Simulation summary

[r²SCAN] Ba(IO3)2(110) slab in C2/c (remark: about 0.7 eV more on a face of like energy): depth of the conduction band minimum below the vacuum level in semilocal DFT = 2.27 eV, semilocal ionisation potential IP = E_vac − EV = 6.48 eV
[a hydrogen-like model (on r2SCAN+rVV10's band mass)] Ag2SnTe2Se in Cmc21, Na interstitial (Na_i) (remark: a hydrogen-like estimate): depth of the donor charge transition level from the CBM = 0.01 eV, trap depth of the deepest defect level, relative to the nearest band edge = 0.01 eV
[the study of doping limits (r2SCAN, against HSE06's band edges)] MgBe2Se3 in Cc: n-type Fermi-level pinning position below the conduction band edge = 0.46 eV
[r²SCAN] Ca3Zn4Si4 in Immm: average vacancy-set energy = 1.37 eV
[r²SCAN] NaCd2InTe4 in I-42m: high-frequency dielectric constant ε∞ (r2SCAN) = 6.64
[r²SCAN] UMgPd6(111) slab in P4/mmm: surface energy γ = 1.55 J/m2
[r²SCAN] LaFeRhSi2 in P4/nmm: atomic volume = 17.4 Å3/atom
[HSE] TlAsO3 in R-3: calculated minimum direct band gap = 3.48 eV
[r²SCAN] CaTa2Ru3 in P4/mmm: bulk modulus B0 = 152 GPa
[r²SCAN] ordered ZnTe0.875S0.125(110) slab in F-43m: surface energy γ = 0.30 J/m2
[vdW-DF3-opt2] Tb2NCl2 in P-3m1 (remark: 4f moments left out): magnetization M = 0.00 μB/atom
[r2SCAN+rVV10] Ga3Mo(NO2)4(NO3)16(010) slab in P1 (remark: perhaps lowered by a distortion): surface energy γ = 0.20 J/m2
[r²SCAN] YSc2Sn in Cmcm: G = 42 GPa, Young's modulus = 104 GPa
[r²SCAN] rutile TiO2 in P42/mnm: depth of the electron polaron state below the conduction band minimum = 0.71 eV, self-trapping energy EST for electrons = 0.10 eV, small electron polaron binding energy on a metal or metalloid site = 0.10 eV
[the study of a defect (r2SCAN, against HSE06's band edges)] chalcopyrite CuBSe2, Ge atom occupying a Se lattice site (Ge_Se): mid-gap defect formation energy in the most favourable chemical-potential limit = 2.53 eV
[r2SCAN+U] Ti8O15 in P-1: bulk modulus B0 = 198 GPa